Calculated properties

At the r2SCAN+rVV10 level, a free-standing (101) film of 6 cation layers cut from tetragonal (P42/nmc) Hf0.5Zr0.5O2 (indexed on a 3.6 × 3.6 × 5.2 Å cell, Hf and Zr in alternate planes, with 2 H2O taken up on each face, doped with 1 Ti for Hf per 45 Å² cell, dopants in the middle layers) (remark: not checked against measurements; the doped film is only metastable) shows an ECN_av(Ti) of 4.3, an average length of the bonds formed by titanium of 1.911 angstrom, an average Bader charge on the titanium atoms of 2.32 e and a mean change of the bond vectors well away from the dopants of 0.04 angstrom.